Computed values

[r2SCAN with spin–orbit coupling + Boltzmann transport with a constant mean free path] costibite CoSbS in Pmn2_1, r2SCAN-relaxed structure, a < b < c (remark: not checked against measurements; its Fermi surface is small, so slight doping could change this greatly; it has a gap, or nearly one, in some functional, so may be no metal): orbital MR (B ⊥ I, Bλ = 100 T nm, three-axis average) = 3.1 %, orbital MR (B ⊥ I, Bλ = 1000 T nm, three-axis average) = 190 %, three-axis-averaged longitudinal orbital magnetoresistance at Bλ = 100 T·nm = 0.13 %, three-axis-averaged longitudinal orbital magnetoresistance at Bλ = 1000 T·nm = 1.6 %